Simulation summary

Task: estimate the DFT (LDA) result for Cs₄BeAs₂ (#166).
Answer: ΔHf -0.5 eV atom⁻¹

Task: estimate the SevenNet-0 (machine-learned potential) result for ordered Hf₀.₅Ti₀.₅Ag₅ (#139).
Answer: ΔHf 0.0 eV atom⁻¹

Task: estimate the DFT-HSE06 result for Mg2ZnCd2HgTe6 (Cm).
Answer: ΔHf -0.7 eV atom⁻¹

Q: What does vdW-DF-cx give for Ta2MoWIr6Co6 (Imm2) (remark: doubtful: it includes the strain energy of another functional's geometry)?
A: The ΔHf is -0.3 eV atom⁻¹.